r2SCAN meta-GGA predicts that ZrZn₂K₂S₅ (No. 36) has a modulus of rigidity of 18 GPa and a modulus of elasticity in tension of 46 GPa.